compound  space group  system  functional  remark  result
Pd2FeAu  P4/mmm  -  WC  -  net spin moment 0.9 μ_B/atom
Fr2NbSeI4Cl  I4mm  -  PBEsol  -  heat of formation -1.2 eV atom⁻¹
Ag2HgGeS2Te2  C2  [010] axis strained uniaxially by -1.5%  LDA  -  E_strain 0.445 meV/atom; stress along the uniaxial loading direction (positive for tension) -0.361 GPa
Li2PbGeS3Se  Cm  +2% equibiaxial strain in (010), other strain components zero  r²SCAN  without LO-TO splitting  maximum zone-center phonon frequency (no LO-TO splitting) 382 cm^-1
TiNbV4  F-43m  -  r²SCAN+SOC  -  N(E) within ~0.2 eV of EF 1.909 states/eV per atom
ZrNiCuAl  F-43m  under biaxial strain of +0.75% in the (001) plane  HSE06  -  wavenumber of the lowest-lying optical phonon at the Brillouin zone centre (negative if imaginary) 116.9 cm^-1
Ti2TaSn  Fm-3m  -  MACE-MPA-0 (machine-learned potential)  without LO-TO splitting  maximum zone-center phonon frequency (no LO-TO splitting) 238 cm^-1
Y2ZrAg3  P-3m1  -  r²SCAN  -  density ρ 7.276 g/cm3; average distance from each atom to its closest neighbor 3.022 Å; lattice parameter along the a axis 5.032 Å; lattice constant c 6.169 Å; Ag-site bond distance averaged over the first neighbor shell 3.236 Å